Simulation summary

- Ho₂Si₂O₇ (space group #14): r2SCAN meta-GGA shear modulus G 61 GPa, E 157 GPa
- MoIn₂₆SnP₂₆(110) surface (space group #216): r2SCAN meta-GGA E_surf 0.57 J m-2
- CoGa₅O₉ (space group #2): r2SCAN meta-GGA E_form -1.94 eV/atom
- HfCd (space group #63): GGA-PBEsol shear modulus G 30 GPa, E 83 GPa
- Nb₆AlBi (space group #51): r2SCAN meta-GGA computed electronic band gap 0.00 eV
- Rh₂MnPb (space group #225): r2SCAN meta-GGA maximum on-site magnetic moment 4.08 μB, saturation magnetisation μ_0M_s 0.91 T, magnitude of the spin polarisation of the Fermi-level density of states 58 % [experiment: saturation moment per atom 1.03 μB (L2_1)]
- CuGaSi₂O₆ (space group #15): r2SCAN meta-GGA shear modulus G 28 GPa, E 64 GPa
- Sm₂IrB₃(30-31) surface (space group #191): r2SCAN meta-GGA E_surf 1.23 J m-2